With r2SCAN meta-GGA, we obtain for orthorhombic Y₈Ru₃Pt₂ (space group Cmmm, no. 65) an interband ε2 (3 eV) of 8.7 and an interband ε2 (5 eV) of 8.5.
Calculations on orthorhombic Hf₃NiIr₂ZnAl₂ (space group Amm2, no. 38) with r2SCAN meta-GGA yield an interband ε2 (0.5 eV) of 93, an interband ε2 (0.75 eV) of 35, an interband ε2 (1 eV) of 21, an interband ε2 (1.25 eV) of 23, an interband ε2 (1.5 eV) of 28 and an interband ε2 (2 eV) of 21.
Calculations on MgHf2Nb3N6 (space group C2/m) with r2SCAN meta-GGA yield an interband ε2 (0.5 eV) of 40, an interband ε2 (0.75 eV) of 30, an interband ε2 (1 eV) of 38, an interband ε2 (1.25 eV) of 24, an interband ε2 (1.5 eV) of 16 and an interband ε2 (2 eV) of 13.
With r2SCAN meta-GGA, we obtain for orthorhombic CaAlB₁₄ (space group Imma, no. 74) an interband ε2 (3 eV) of 2.6 and an interband ε2 (5 eV) of 9.6.
Calculations on YHf2N3 (space group Immm) with r2SCAN meta-GGA yield an interband ε2 (0.5 eV) of 40, an interband ε2 (0.75 eV) of 12, an interband ε2 (1 eV) of 4.2, an interband ε2 (1.25 eV) of 2.0, an interband ε2 (1.5 eV) of 1.1 and an interband ε2 (2 eV) of 0.53.
With r2SCAN meta-GGA, we obtain for Fe2Co4AlSi (space group R-3m) an interband ε2 (3 eV) of 13 and an interband ε2 (5 eV) of 6.1.
With r2SCAN meta-GGA, we obtain for Ti5H6 (space group Immm) an interband ε2 (3 eV) of 15 and an interband ε2 (5 eV) of 3.8.
Calculations on cubic NiPt₂Se₄ (space group Fd3̄m, no. 227) with r2SCAN meta-GGA yield an interband ε2 (0.5 eV) of 7.1, an interband ε2 (0.75 eV) of 23, an interband ε2 (1 eV) of 37, an interband ε2 (1.25 eV) of 34, an interband ε2 (1.5 eV) of 36 and an interband ε2 (2 eV) of 22.
With r2SCAN+rVV10, we obtain for tetragonal LaSbOTe₂ (space group P4/nmm, no. 129) an interband ε2 (0.5 eV) of 43, an interband ε2 (0.75 eV) of 120, an interband ε2 (1 eV) of 29, an interband ε2 (1.25 eV) of 17, an interband ε2 (1.5 eV) of 8.8 and an interband ε2 (2 eV) of 7.2.
Calculations on tetragonal Ca₅Ag₂In (space group I4/mcm, no. 140) with r2SCAN meta-GGA yield an interband ε2 (0.5 eV) of 74, an interband ε2 (0.75 eV) of 45, an interband ε2 (1 eV) of 35, an interband ε2 (1.25 eV) of 27, an interband ε2 (1.5 eV) of 17 and an interband ε2 (2 eV) of 8.9.
With r2SCAN+rVV10, we obtain for tetragonal YBiTe (space group P4/nmm, no. 129) an interband ε2 (3 eV) of 14 and an interband ε2 (5 eV) of 11.
Calculations on tetragonal LaPt₂SnSb (space group P4/nmm, no. 129) with r2SCAN meta-GGA yield an interband ε2 (0.5 eV) of 38, an interband ε2 (0.75 eV) of 29, an interband ε2 (1 eV) of 19, an interband ε2 (1.25 eV) of 15, an interband ε2 (1.5 eV) of 14 and an interband ε2 (2 eV) of 15.
Calculations on TaRu (space group P4/mmm) with r2SCAN meta-GGA yield an interband ε2 (0.5 eV) of 17, an interband ε2 (0.75 eV) of 15, an interband ε2 (1 eV) of 18, an interband ε2 (1.25 eV) of 20, an interband ε2 (1.5 eV) of 19 and an interband ε2 (2 eV) of 20.
With r2SCAN meta-GGA, we obtain for cubic ZrRu₃C (space group Pm3̄m, no. 221) an interband ε2 (0.5 eV) of 31, an interband ε2 (0.75 eV) of 24, an interband ε2 (1 eV) of 20, an interband ε2 (1.25 eV) of 12, an interband ε2 (1.5 eV) of 8.5 and an interband ε2 (2 eV) of 17.
With r2SCAN meta-GGA, we obtain for Hf3ZrC4 (space group Pm-3m) an interband ε2 (0.5 eV) of 27, an interband ε2 (0.75 eV) of 30, an interband ε2 (1 eV) of 25, an interband ε2 (1.25 eV) of 20, an interband ε2 (1.5 eV) of 17 and an interband ε2 (2 eV) of 14.
Calculations on trigonal La₂Pd₆Ga (space group P3̄m1, no. 164) with r2SCAN meta-GGA yield an interband ε2 (0.5 eV) of 45, an interband ε2 (0.75 eV) of 23, an interband ε2 (1 eV) of 19, an interband ε2 (1.25 eV) of 17, an interband ε2 (1.5 eV) of 19 and an interband ε2 (2 eV) of 21.
With r2SCAN+rVV10, we obtain for monoclinic YTe₂ (space group C2/m, no. 12) an interband ε2 (3 eV) of 11 and an interband ε2 (5 eV) of 10.
With r2SCAN meta-GGA, we obtain for cubic YNi₄Au (space group F4̄3m, no. 216) an interband ε2 (0.5 eV) of 61, an interband ε2 (0.75 eV) of 46, an interband ε2 (1 eV) of 52, an interband ε2 (1.25 eV) of 41, an interband ε2 (1.5 eV) of 39 and an interband ε2 (2 eV) of 24.
With r2SCAN+rVV10, we obtain for tetragonal ThBi₂ (space group P4/nmm, no. 129) an interband ε2 (0.5 eV) of 26, an interband ε2 (0.75 eV) of 28, an interband ε2 (1 eV) of 23, an interband ε2 (1.25 eV) of 13, an interband ε2 (1.5 eV) of 10 and an interband ε2 (2 eV) of 15.
With r2SCAN meta-GGA, we obtain for cubic Sr₂RhHfO₆ (space group Fm3̄m, no. 225) an interband ε2 (3 eV) of 0.80 and an interband ε2 (5 eV) of 4.0.
With r2SCAN meta-GGA, we obtain for Sc2Hf3Al (space group Cmmm) an interband ε2 (0.5 eV) of 75, an interband ε2 (0.75 eV) of 55, an interband ε2 (1 eV) of 42, an interband ε2 (1.25 eV) of 36, an interband ε2 (1.5 eV) of 34 and an interband ε2 (2 eV) of 16.
With r2SCAN meta-GGA, we obtain for tetragonal Ca₂Cu₄Zn₃Al (space group P4̄m2, no. 115) an interband ε2 (3 eV) of 3.7 and an interband ε2 (5 eV) of 4.5.
With r2SCAN meta-GGA, we obtain for tetragonal MgTiCo₂ (space group P4/mmm, no. 123) an interband ε2 (0.5 eV) of 13, an interband ε2 (0.75 eV) of 14, an interband ε2 (1 eV) of 20, an interband ε2 (1.25 eV) of 26, an interband ε2 (1.5 eV) of 30 and an interband ε2 (2 eV) of 24.
Calculations on orthorhombic Sc₂HfCuAu₂Zn₃ (space group Amm2, no. 38) with r2SCAN meta-GGA yield an interband ε2 (0.5 eV) of 49, an interband ε2 (0.75 eV) of 41, an interband ε2 (1 eV) of 29, an interband ε2 (1.25 eV) of 25, an interband ε2 (1.5 eV) of 26 and an interband ε2 (2 eV) of 22.